Calculated properties

When the band of the Mo-Cl stretch of Cl bonded to Mo (one mode per cell) at the reacting site after the step O-H* + MoO2Cl2 → O-MoO2Cl* + HCl on HfO<sub>2</sub>(001) (monoclinic, hydroxylated, 7.6 bridging OH/nm²) (cell covering 1.1 square nanometres) is calculated with PBEsol (remark: not checked against measurements; the product may have lower forms; less sure, as it couples to atoms that were held; rough, from few k-points), the in-plane IR intensity per cell (x + y) is 110 km/mol.
When the close-packed ledge of type A, with a fourfold microfacet, on (111)-oriented surfaces of cobalt (space group Fm-3m) (unreconstructed monolayer-high step modeled by a (335) vicinal slab with 7.8 Å terraces, at the Co site having 7 neighbors within a radius of 2.94 Å) is calculated with PBEsol, the displacement u<sub>⊥</sub> from the bulk lattice site (normal to the vicinal plane, positive outwards) is -0.11 Å, the average relative bond-length change Δd/d<sub>bulk</sub> is -1.9 %, the centre of the occupied d band (ε<sub>d</sub> − E<sub>F</sub>) is -2.02 eV and the local magnetic moment is 1.82 μ_B.
When the transition state of the gas-phase protolysis Pt(CH3O)(CH3)(CO)2 + CH3OH → Pt(CH3O)2(CO)2 + CH4 (singlet path) is calculated with ωB97X-D3(BJ), the forming H–C bond length is 1.36 Å and the Mayer bond order (MBO) of the H–C bond being formed is 0.51.
We ran r2SCAN ΔSCF on HSE06 geometries on an N atom (bonded to 3 Si at 1.66 to 1.83 Å; 3.4 Å from the defect's centre; 2.5 Å into the amorphous Si3N4 from the interface) at an N vacancy (charge +1; 3.2 Å into the amorphous Si3N4 from the interface) in a stack of Si3N4 on Si(001) (remark: atoms' shifts narrowly missed their lab check; one small model of the interface) and found that its N 1s binding energy shift with respect to the same atom without the defect is 0.98 eV.
When an ordered monolayer of the sulfonic acid C10H5F17O3S (R-SO3H → RSO3* + H*, R = 1H,1H,2H,2H-perfluorodecyl, H* on a surface anion) on adsorbate-free anatase TiO<sub>2</sub>(101) (areal density 2.07 nm⁻², 2-molecule supercell) is calculated with rev-vdW-DF2 (remark: this kind of calculation missed its lab check), the height of the monolayer's topmost atom above that of the uncoated surface, excluding hydrogen atoms is 9.9 Å.
We ran PBEsol + Landauer transport on Mn at the Σ3 (112)[1-10] symmetric tilt grain boundary in fcc Cu (substituting for Cu, 3.19 solute atoms per nm²) (remark: the same calculation in r2SCAN missed its lab check on pure metals' clean boundaries; what a magnetic solute adds depends strongly on the functional; may not be converged) and found that its segregation-induced change in GB specific resistance is 0.113 fΩ m², its resistance-area product is 0.217 fΩ m², its average probability of electron reflection is 19.7 % and its Landauer conductance divided by cross-sectional area is 0.9062 ×10¹⁵ S/m².
We ran r2SCAN+rVV10 on the etch step (*NH)2(*O)SiF + HF(g) + NH3(g) → (*NH)2SiF2 + *OH + NH3(g) (HF breaking the Si-O back bond, with NH3 as the proton's relay) on a-Si<sub>2</sub>N<sub>2</sub>O with coverages of 1.7 nm⁻² for NH<sub>2</sub>, 3.4 nm⁻² for OH and 3.4 nm⁻² for NH (starting coordination of the Si site: 1 F at 1.59 Å + 1 O at 1.64 Å + 2 N at 1.69, 1.71 Å, scissile bond 1.64 Å, A<sub>cell</sub> = 1.18 nm²) (remark: one patch of a glass that a learned potential made; one site of one small amorphous model; the surface is metastable, as it has a lower form) and found that its slab HOMO energy vs. vacuum before the reaction step is -5.53 eV and its vacuum-referenced lowest unoccupied eigenvalue of the slab prior to the step is -1.09 eV.
When an O atom (neighbours Ga at 1.86 Å (which has 4 O), In at 2.14 Å (6 O), In at 2.32 Å (6 O), In at 2.39 Å (6 O)) in amorphous In-Ga oxide (In:Ga = 3:1) (defect-free, quenched sample 7) is calculated with r2SCAN ΔSCF (remark: not checked against measurements; a learned potential made the glass), the O 1s core-level shift (CLS) from the mean O binding energy in the pristine film is -0.02 eV.
When a surface Zr atom (bonded to 7 O and H; 1.2 Å below the adsorbate-free surface's top heavy atom) beside intact adsorbed SiH2(NEt2)2 on ZrO<sub>2</sub>(-111) (monoclinic, hydroxylated, bridging OH at 4.5 nm⁻²) (surface coverage 0.75 nm⁻²) is calculated with PBEsol ΔSCF on r2SCAN+rVV10 geometries (remark: its lab check passed, but had no case like this; its calibration, in a metal, may not carry over; a bond of the surface opens; less sure for a transition metal in a compound), the Zr 3d5/2 core ionization energy (relative to the vacuum level of the surface with no adsorbate, calibrated using one experimental peak) is 185.99 eV.
We ran r2SCAN on P-4m2 GaAlAs<sub>2</sub> with 3.4×10²⁰ Te atoms/cm³ occupying 1.56% of the As positions (atomically ordered alloy, neutral dopants on a regular lattice, r2SCAN cell of the dopant-free crystal, SOC off) (remark: the same calculation in HSE06 missed its lab check) and found that its calculated doping-induced band gap change between the host-like band edges is 0.000 eV.
We ran PBEsol ΔSCF on r2SCAN+rVV10 geometries on a Si atom (in Cl5Si2; bonded to 2 Cl and Si, and to O of the surface) of the adsorbed product of the step O-H* + Si2Cl6 → O-Si(SiCl3)Cl2* + HCl (SiCl3 = trichlorosilyl) on SnO<sub>2</sub>(110) (rutile), hydroxylated, with 4.7 terminal OH/nm² and 4.7 bridging OH/nm² (surface coverage 0.78 nm⁻²) (remark: its lab check passed, but had no case like this; the product may have lower forms) and found that its Si 2p3/2 core ionization energy (relative to the vacuum level of the surface with no adsorbate, calibrated using one experimental peak) is 107.22 eV.
We ran r2SCAN+rVV10//rev-vdW-DF2 on CCCHCHCO adsorbed on the Ir (100) facet (remark: the same calculation in rev-vdW-DF2 missed its lab check) and found that its formation energy relative to CH<sub>4</sub>(g), H<sub>2</sub>O(g) and H<sub>2</sub>(g) is 5.53 eV.
When InP(110) slab, initially bare, with Br surface coverage of 8.2 atoms per square nanometre (simulation cell with a 1.47 nm² cross-section parallel to the surface) is calculated with HSE06//r2SCAN+rVV10 (remark: a rebuilt layer, which a real surface needn't reach; r2SCAN+rVV10 missed its lab check on level shifts), the energy of the highest occupied electronic state in the slab's upper half, with the vacuum level at zero is -7.06 eV and the local LUMO energy in the slab's upper half (vacuum level as zero) is -5.38 eV.
We ran LAK on r2SCAN geometries on an In atom (bonded to 6 O at 2.10 to 2.32 Å) in non-crystalline In–Ga–Zn oxide with [In]:[Ga]:[Zn] = 1:4:1 (melt-quench model no. 4, without defects) (remark: such values missed their lab check, which had only other elements; a learned potential made the glass) and found that its ¹¹⁵In quadrupole coupling C_Q (eQV_zz/h) is 163 MHz.
When tungsten disulphide (space group P6<sub>3</sub>/mmc) (2H, uniaxial tensile stress along [2-1-10]) is calculated with r2SCAN+rVV10, the true stress σ at a tensile strain of 15% is 20.1 GPa.
When the reaction In* + 3 F* + 2 THF(g) → In vacancy + InF3(THF)2(g) at a top In atom (originally bonded to 6 F) on InF<sub>3</sub>(01-12) surface (simulation cell with a 1.17 nm² cross-section parallel to the surface) is calculated with rev-vdW-DF2//r2SCAN+rVV10 (remark: not checked against measurements), the ΔE<sub>overall</sub> per atom removed is 2.22 eV.
We ran HSE06 on a Cr interstitial defect in rhombohedral yttrium oxyfluoride (space group R-3m) (μ<sub>i</sub> = μ<sub>i</sub>(pure element) for every species) (remark: a lower state may be missing; a hybrid suits this metal reservoir poorly; not checked against measurements) and found that its defect formation energy ΔH<sub>D</sub>,q (q = 0, E<sub>F</sub> = E<sub>V</sub>) is 6.38 eV, its defect formation energy ΔH<sub>D</sub>,q (q = -1, E<sub>F</sub> = E<sub>V</sub>) is 12.63 eV and its defect formation energy ΔH<sub>D</sub>,q (q = -2, E<sub>F</sub> = E<sub>V</sub>) is 18.92 eV.
We ran r2SCAN on ordered Li-for-Ru substitution (1 per 16 Ru sites) in ruthenium metal (space group P6<sub>3</sub>/mmc) (charge-neutral Ru<sub>15</sub>Li cell with P-6m2 symmetry, under [0001] uniaxial tensile stress, remaining stresses zero) (remark: run without spin, though a magnetic state lies lower at the highest stress) and found that its stored elastic energy at 1% elongation is 2.0 meV/atom, its stored elastic energy at 2.5% elongation is 12.0 meV/atom, its stored elastic energy at 5% elongation is 44.9 meV/atom, its stored elastic energy at 7.5% elongation is 93.2 meV/atom, its stored elastic energy at 10% elongation is 150.0 meV/atom and its stored elastic energy at 12.5% elongation is 209.9 meV/atom.
When the reaction HfCp2Cl2* + Si* → HfCp2Cl* + SiCl* on Si-terminated HfSi(210) (axes b < c < a) is calculated with harmonic transition-state theory on RPBE//rev-vdW-DF2 (remark: only an estimate, as no saddle converged), the base-10 logarithm of the per-site forward rate constant in s⁻¹ at 200 °C and unit coverages is 3.6, the base-10 logarithm of the per-site forward rate constant in s⁻¹ at 300 °C and unit coverages is 5.2, the base-10 logarithm of the per-site forward rate constant in s⁻¹ at 400 °C and unit coverages is 6.2 and the log10 of the site-normalized backward rate constant in s⁻¹ at unit coverages, 300 °C is 12.9.
We ran r2SCAN on Mn hopping between interstitial positions in Ta<sub>4</sub>N<sub>3</sub> (space group I4/mmm) (rock-salt (B1) derivative with ordered vacancies) and found that its manganese Bader net charge in the minimum-energy state is -1.14 e, its local magnetic moment on Mn in the most stable configuration is 0 μ_B, its defect relaxation volume in the ground state is 12.4 Å³ and its closest Mn-Ta contact in the lowest-energy structure is 2.20 Å.
When La-doped antipolar orthorhombic Pbca ZrO<sub>2</sub> with 6.25% La on the cation sites and 1.56% charge-compensating O vacancies on the O sites (film constrained in plane to the (001) net of the polar phase, biaxially strained by -1%, own lowest-energy orientation, alloy modeled by one Zr<sub>30</sub>La<sub>2</sub>O<sub>63</sub> SQS) is calculated with LDA (remark: not checked against measurements), the total energy difference with respect to the Pca2_1 ferroelectric film is -10.3 meV per formula unit.
We ran HSE06 at r2SCAN's lattice on a P-for-Si substitution complexed with a vacant Hf site in hafnium orthosilicate (space group I4<sub>1</sub>/amd) (charge state -3, C_2v symmetry) and found that its mean separation of the defect's phosphorus atom from 2 neighbouring oxygen atoms is 1.497 Å.
We ran RPBE//r2SCAN+rVV10 on the reaction PH3(g) → PH2* + H* (dissociative adsorption) at the two atoms of one dimer (bare Si and bare Si) on otherwise H-covered 3C-SiC(001)-2×1 (cell cross-section 1.52 nm² parallel to the surface) (remark: not checked against measurements) and found that its reactant adsorption energy (negative if bound) is -0.49 eV and its reaction energy relative to the separated reactants is -2.41 eV.
When the band of the symmetric C-H stretch of CH3 bonded to Si (one mode per cell) at the reacting site before the step SiH2CH3* → SiH* + CH4(g) (at two bonded surface atoms (Si-SiH2CH3 and Si-H)) on Si(110) surface with all other sites capped by H (cell covering 1.3 square nanometres) is calculated with PBEsol (remark: not checked against measurements), the out-of-plane IR intensity per cell is 1.5 km/mol.